{"compound": "tetragonal Ni2CuIn6", "space_group": "I4/mcm", "method": "r2SCAN", "mean atomic volume [Å^3/atom]": 18.7}